- bare Cu(100), ordered monolayer of the carboxylic acid C3H6O2 (R-COOH → RCOO* + ½ H2, R = ethyl), 4.51 molecules per nm², 2 per cell: r2SCAN+rVV10 on rev-vdW-DF2 geometries (remark: this kind of calculation missed its lab check; such changes were mostly too negative) work function change upon coating -0.88 eV
- zinc blende Si0.5Ge0.5, Sb atom occupying a Si lattice site paired with a Ga atom occupying a Si lattice site, an ordered alloy, in its lowest form at each charge: DD-r2SCAN (remark: not checked against measurements) relaxation volume in charge state 0 16.1 Å^3, (dE_f/dε_∥)_min over orientations, (001) biaxial strain, tension positive, q = 0 -115 meV/%, upper bound over defect orientations of the formation energy change per unit tensile biaxial strain in the (001) plane, defect charge 0 -111 meV/%, strain sensitivity of the defect formation energy under [110] uniaxial tensile stress, signed minimum over orientations (q = 0) -55 meV/%, strain derivative of the defect formation energy for uniaxial stress along [110] (tensile strain positive), charge state 0, maximum over defect orientations -53 meV/%
- a-C:H (36 at.% H, C96H54), one CH4 molecule, at one cell's lowest site, centred 2.25 Å from the nearest atom of the undisturbed glass, closest contact H to H 1.80 Å: rev-vdW-DF2 on r2SCAN+rVV10 geometries (remark: not checked against measurements; the glass is a bond-switching model) solution energy (relative to the free gas, negative if bound) 0.12 eV
- CH3CCH adsorbed on the Al/Rh-terminated RhAl(110) surface: detailed balance with unit sticking on RPBE//rev-vdW-DF2 (remark: the same calculation in rev-vdW-DF2 missed its lab check on binding energies) log10(k_d/s⁻¹) for desorption at 200 °C 2.6, log10(k_d/s⁻¹) for desorption at 300 °C 5.2, log10(k_d/s⁻¹) for desorption at 400 °C 6.9
- Si_Hf–V_O complex at the 180° (010) domain wall in orthorhombic Pca2_1 HfO2, with the tetragonal pattern reversed and the polar layers in register, which is locally Pbca, charge 0, defect at (0, 0, 0) and (0.25, -0.25, -0.25) of the non-polar parent's cell, 3-fold O site, one defect per 53 Å² of wall: r2SCAN+rVV10 distance from Si to its nearest bonded neighbor at the lowest-energy domain-wall site 1.73 angstrom, Bader charge of Si at its most stable site at the domain wall 1.92 e, shortest Si bond length in the preferred domain 1.73 angstrom, QTAIM (Bader) net charge of Si in its favored domain 1.92 e
- isolated neutral V–Kr diatomic system, lowest electronic state found, relative to the separate atoms: scalar-relativistic ωB97M-V (remark: not checked against measurements) interaction potential at an internuclear distance of 0.6 Å 803.9 eV, interaction potential at an internuclear distance of 0.7 Å 493.8 eV, interaction potential at an internuclear distance of 0.8 Å 310.2 eV, interaction potential at an internuclear distance of 0.9 Å 196.2 eV, interaction potential at an internuclear distance of 1 Å 127.1 eV, interaction potential at an internuclear distance of 1.1 Å 84.13 eV
- gas-phase dissociative electron attachment e⁻ + SiH2(nPr) → SiH2 + nPr⁻: PBE0-D3(BJ)//ωB97X-D3(BJ) (remark: not checked against measurements) thermodynamic threshold (T = 0 K) 2.93 eV
- Te-I, substitutional N: HSE06 (remark: this method missed its lab check) upper limit of the stable charge-state range 0.00 e, lowest charge state that is stable -1 e
- a-In-Zn-O (cation ratio In:Zn = 2:1), O atom (neighbours In at 2.13 Å (which has 6 O), In at 2.13 Å (4 O), In at 2.14 Å (6 O), In at 2.31 Å (6 O); 3.58 Å from the defect) at an O vacancy (charge +1; the missing O was bonded to 4 In; nearest metals In at 2.0 Å, In at 2.3 Å, In at 2.4 Å, In at 2.8 Å and Zn at 3.7 Å): LAK on r2SCAN geometries (remark: a learned potential made the glass; the structure isn't a minimum in HSE06; it may ionize in a larger cell; this form is never the stable one in HSE06) spin-up minus spin-down s-electron count in the atomic PAW sphere 0.004 electrons, p-projected spin density integrated over the atomic PAW sphere 0.036 electrons
- a-In–Ga–Zn–O with cation ratio In:Ga:Zn = 2:1:1, O atom (bonded to 3 In; 3.89 Å from the defect) at an O vacancy holding one H (charge -1; as H on metal; the missing O was bonded to 1 Ga and 2 Zn; nearest metals Zn at 1.6 Å, Ga at 1.6 Å, Zn at 2.2 Å, Zn at 2.6 Å and In at 3.3 Å): HSE06 on r2SCAN geometries (remark: such values missed their lab check; a learned potential made the glass; the structure isn't a minimum in HSE06; it may ionize in a larger cell; metals trap two of the electrons, and in HSE06 such forms are almost never as stable as charge +1) ¹⁷O C_Q 5.70 MHz
- gaseous Hf(NEtMe)3, name: tris(ethylmethylamido)hafnium: ωB97M-V//ωB97X-D3(BJ) (remark: more diffuse functions might bind the anion more) Hf 5d component of the MO hosting the attached electron after geometry relaxation of the anion 50 %, Hf 6s component of the MO hosting the attached electron after geometry relaxation of the anion 35 %, proportion of the added electron's orbital lying outside the occupied shells of the free atoms at the optimized anion geometry 7 %, √⟨r²⟩ of the excess-electron orbital at the anion's equilibrium structure 2.5 angstrom
- a-In–Ga–Zn–O with cation ratio In:Ga:Zn = 3:1:2, O atom (bonded to 2 In, 1 Ga and 1 Zn; to 2 In and 1 Ga without the defect; 3.23 Å from the defect) at interstitial H (charge -1; as a hydroxyl; nearest metals Ga at 2.4 Å, In at 2.6 Å, Zn at 2.7 Å, In at 2.7 Å and In at 2.9 Å): HSE06 on r2SCAN geometries (remark: such values missed their lab check; a learned potential made the glass; metals trap two of the electrons, and in HSE06 such forms are almost never as stable as charge +1; includes a lasting rearrangement of the glass) ¹⁷O C_Q 3.83 MHz
- step in which adsorbed CH3OH and adsorbed O react to give adsorbed CH3O and adsorbed OH on Ru(10-15): harmonic transition-state theory on r2SCAN+rVV10//rev-vdW-DF2 (remark: the same calculation in rev-vdW-DF2 missed its lab check on barriers; the barrier may be too low, as DFT didn't follow the whole path) log10 k_fwd (s⁻¹ per site, unit coverages) at 200 °C 8.2, log10 k_fwd (s⁻¹ per site, unit coverages) at 300 °C 8.9, log10 k_fwd (s⁻¹ per site, unit coverages) at 400 °C 9.3, lg(k_rev/s⁻¹) at 300 °C, site-normalised, unit coverages 4.7
- alpha-quartz SiO2 [P3221], P on Si's site next to interstitial H, charge -1, spin 1/2, about C1 symmetry, nucleus: O with 1 Si at 1.59 Å and 1 P at 1.77 Å, 1.77 Å from the atom with the most spin: HSE06 (remark: this charge is never the stable one) ¹⁷O A-tensor eigenvalue of smallest magnitude -76.3 MHz, ¹⁷O HFC principal value A_ii (second largest in magnitude) -76.4 MHz, largest-magnitude principal value of the ¹⁷O hyperfine tensor -120 MHz, core-polarization contribution to the ¹⁷O isotropic hyperfine coupling constant 10.5 MHz
- Ga and La co-doped wurtzite AlN (4.17% and 4.17% of cation sites, respectively), stress-free, one quasi-random Al44Ga2La2N48 cell, single domain: PBEsol (remark: the same calculation in r2SCAN+rVV10 missed its lab check) piezoelectric coefficient d33 6.5 pm/V, piezoelectric coefficient d31 -2.8 pm/V, piezoelectric coefficient d15 -4.6 pm/V, thin-film piezoelectric coefficient d33,f along c, substrate-clamped 4.70 pm/V
- oxidation of the Ge–H bond in the Ge cluster model GeH(GeH3)2-H by H2O2 in aqueous solution, no further explicit waters, etchant at 1 mol/L, one-step oxidation: ωB97M-V/C-PCM//B3LYP-D4 (remark: this method missed its lab check) complexation free energy at 25 °C (reactant complex minus separated reactants) 34.2 kJ mol⁻¹, free energy of the product complex with respect to the isolated reactants at 25 °C -328.7 kJ mol⁻¹
- NiSi [Pnma, orthorhombic], Mg atom occupying a Si lattice site: RPBE on r2SCAN geometries (remark: not checked against measurements) heat of solution of magnesium (references: bulk Mg and bulk Si) 0.50 eV
- w-GaN:Gd with Gd at 16.7% of cation sites, (0001) film at -2% biaxial strain, one quasi-random Ga40Gd8N48 cell: r2SCAN (remark: not checked against measurements) square of the thickness-mode electromechanical coupling factor k_t 1.4 %
- a-In–Ga–Zn–O with cation ratio In:Ga:Zn = 1:3:6, O atom (neighbours Ga at 1.82 Å (which has 3 O), Ga at 2.01 Å (5 O), In at 2.28 Å (6 O), Zn at 2.28 Å (4 O); 5.49 Å from the defect) at an O vacancy (charge +1; the missing O was bonded to 1 Ga and 3 Zn; nearest metals Zn at 2.1 Å, Zn at 2.2 Å, Zn at 2.5 Å, Ga at 2.5 Å and Ga at 3.1 Å): HSE06 on r2SCAN geometries (remark: a learned potential made the glass; this form is never the stable one in HSE06) spin-up minus spin-down s-electron count in the atomic PAW sphere 0.003 electrons, p-projected spin density integrated over the atomic PAW sphere 0.060 electrons
- F on O's site in amorphous In-Ga-Zn oxide (In:Ga:Zn = 4:2:3), mean over sites, Fermi level at the conduction band minimum, against ½F2 and ½O2: DD-PBE0 (remark: a learned potential made the glass; not checked against measurements; some of its traps are shallow in r2SCAN, and may ionise in a larger cell) E^f (q = -1) 0.17 eV
- loss of one H atom from adsorbed C2H5 to the Co/Si-terminated CoSi(100) surface, leaving C2H4* and H*: optB88-vdW//rev-vdW-DF2 (remark: not checked against measurements) ΔE_rxn (species adsorbed separately) 0.10 eV
- WC-type TaN, Pd atom occupying a Ta lattice site: r2SCAN (remark: not checked against measurements) V_rel 1.2 Å^3, formation energy sensitivity to equibiaxial tensile strain in the (001) plane, ∂E_form/∂ε -124 meV/%, slope of defect formation energy vs. axial tensile strain, uniaxial stress in the [100] direction -44 meV/%
- Mo(CO)6 adsorbed at the hydroxylated (001) surface of anatase TiO2, with a terminal OH density of 4.7 nm⁻², coverage 0.78 per nm², intact: HSE06-D3//r2SCAN+rVV10 (remark: not checked against measurements; the real surface's reconstruction is left out) adsorbate binding energy E_b (more negative = stronger binding) -0.74 eV
- amorphous InGaZnO4 (cooled at 270 K/ps), O atom (bonded to 2 In and 2 Zn; 2.86 Å from the defect) at an O vacancy holding two H (charge 0; as two H on metals; the missing O was bonded to 2 Ga and 1 Zn; nearest metals Zn at 1.8 Å, Ga at 2.0 Å, Ga at 2.2 Å, In at 3.6 Å and Zn at 3.7 Å): HSE06 on r2SCAN geometries (remark: such values missed their lab check; a learned potential made the glass; includes a lasting rearrangement of the glass) ¹⁷O C_Q -2.88 MHz